Computed values

When cubic Al2ScZn (space group F-43m) is calculated with HISS+SOC (remark: doubtful), the Fermi velocity averaged over the Fermi surface is 7.875 10⁵ m/s.

We ran HSE06 hybrid DFT on monoclinic Ba2NiGe (space group Cm) and found that its theoretical energy gap is 0.00 eV.